Simulation summary

crystal & space group & case & method & result & measured \\
\hline
CaF2-type nickel disilicide & - & - & PET-OMat-S (machine-learned potential) & lowest optical phonon frequency at Γ (imaginary shown as negative) 292.0 1/cm & - \\
FeCo2Te4 & C2/m & - & PET-OMat-S (machine-learned potential) & lowest optical phonon frequency at Γ (imaginary shown as negative) 77.94 1/cm & - \\
Ba₂BiTaO₆ & I4/m, No. 87 & ε_[001] = -1.2%, uniaxial & LDA & lowest optical phonon frequency at Γ (imaginary shown as negative) -63.52 1/cm & - \\
KMgAs & P4/nmm & - & PET-OMat-S (machine-learned potential) & lowest optical phonon frequency at Γ (imaginary shown as negative) 95.42 1/cm & - \\
FeTaSe₄ & - & freestanding sheet, uniaxial Δa/a_0 = +2.4%, with a the shortest lattice vector & GGA-PBE & lowest optical phonon frequency at Γ (imaginary shown as negative) 103.5 1/cm & - \\
anatase-type zirconia & - & - & r²SCAN & lowest optical phonon frequency at Γ (imaginary shown as negative) 136.6 1/cm; average high-frequency dielectric constant 4.122; zero-frequency electronic refractive index (directional average) 2.030; optical birefringence (extraordinary minus ordinary) -0.037 & ZrO2 (baddeleyite, P21/c): size of the birefringence 0.07 (greatest minus least index); ZrO2 (phase not stated): electronic permittivity 4.8 (from refractive index squared), refractive index 2.2 (mean index) \\
InGaAsBi & Pmm2, No. 25 & - & GGA-PBE & lowest optical phonon frequency at Γ (imaginary shown as negative) 30.75 1/cm & - \\
Nb₄BPO₂ & P-3m1, No. 164 & - & SevenNet-l3i5 (machine-learned potential) & lowest optical phonon frequency at Γ (imaginary shown as negative) 54.48 1/cm & - \\